| Compound | Symmetry | System | Method | Strain component in the direction normal to (11-20) [%] |
|---|---|---|---|---|
| shandite-type Ni3Sn2S2 | R-3m | +1% biaxial strain in the (11-20) plane | PBEsol | -0.929 |
| WC-type NbN | - | -0.75% biaxial strain in the (11-20) plane | PBE | 0.432 |
| hexagonal intermetallic Ti6InPb | P-6m2 | -3% biaxial strain in the (11-20) plane | LDA | 5.887 |
| hexagonal tantalum niobium vanadium nitride (TaNbVN3) | P-6 | +2% biaxial strain in the (11-20) plane | PBEsol | -1.391 |
| hcp Cu | - | +1.2% biaxial strain in the (11-20) plane | PBEsol | -1.062 |
| trigonal ordered Sc0.5Ga0.5N | P3m1 | +4.5% biaxial strain in the (11-20) plane | PBEsol | -3.244 |
| trigonal HfZr2CN2 | P3m1 | -1% biaxial strain in the (11-20) plane | PBE | 0.621 |
| rhombohedral Pb4SnS4Se | R3m | -1.6% biaxial strain in the (11-20) plane | PBE | 1.216 |
| rhombohedral zinc hafnium tin oxide (Zn2HfSnO6) | R3 | +1.6% biaxial strain in the (11-20) plane | PBEsol | -1.381 |
| trigonal ordered Hg0.25Zn0.75S0.875Se0.125 | P3m1 | +1% biaxial strain in the (11-20) plane | PBE | -0.854 |
| rhombohedral intermetallic MnFe2Al | R-3m | +1% biaxial strain in the (11-20) plane | LDA | -0.599 |
| alpha-quartz-type GaAsO4 | - | -3% biaxial strain in the (11-20) plane | PBE | 2.621 |
| rhombohedral ordered Ge0.5Si0.5C | R3m | -1% biaxial strain in the (11-20) plane | PBEsol | 0.354 |
| Nb2AlC MAX phase | P63/mmc | -1% biaxial strain in the (11-20) plane | PBE | 0.713 |
| rhombohedral CuRh2N2Cl2 | R3m | +0.75% biaxial strain in the (11-20) plane | PBEsol | -0.719 |
| trigonal ordered ZrW0.5Mo1.5N3 | P3m1 | -1% biaxial strain in the (11-20) plane | r2SCAN | 0.785 |